Calculated properties

We ran PET-OMat-S (machine-learned potential) on HfTiNbSi6 [Imm2, no. 44] and found that its polycrystalline shear modulus in the Voigt-Reuss-Hill approximation is 67.86 GPa, its VRH Young's modulus is 174.8 GPa, its Poisson's ratio (Hill) is 0.288, its longitudinal wave velocity of the polycrystalline aggregate is 6.190 km/s, its transverse sound velocity v_t of the polycrystalline aggregate is 3.379 km/s and its Debye temperature derived from elastic moduli is 453.5 K.
We ran GGA-PBEsol on the neutral Sb_Al defect in InAlAsSb [P-4m2, no. 115] (32 atoms per supercell, pure elements as reference) and found that its formation energy is 1.71 eV.